crystal, system, theory, remark, phonon frequency (below which 50% of the heat is carried) [THz], phonon mean free path (below which 50% of the heat is carried) [nm]
4H-SiC, "W_Si defect, 1×10²⁰ cm⁻³ neutral defects on silicon k sites in 4H, 2 unpaired spins each, relaxation time approximation at 300 K", PBEsol (partly with r2SCAN force constants) + T-matrix and Boltzmann transport, "the same calculation in r2SCAN missed its lab check; leaves out scattering by the defect's spin or reorientation; from a small supercell, whose images affect the defect strongly", 6.0, 85